Computed values

Crystal & Symmetry & Case & Functional & Film refractive index at 248 nm & Film extinction coefficient at 248 nm \\
\hline
tetragonal SrAg$_2$SiSe$_4$ & #121 & gap: HSE06, wavelength: 248, period: 100, width: 30, height: 150 & r2SCAN with the gap of HSE06, with independent particles & 2.79 & 1.42 \\